cubic SZn, interstitial Cl; DD-RSH-CAM; distance from the Cl atom to its nearest neighbour, S (charge +1) 2.07 Å; distance from the Cl atom to its nearest neighbour, Zn (charge -1) 2.34 Å